Computed values

Sr3La3MgTe8 [R-3m, #166] / r2SCAN+rVV10 / bulk modulus 41 GPa
Zr2FeZn [P4/mmm, #123] / r²SCAN / formation energy -0.15 eV per atom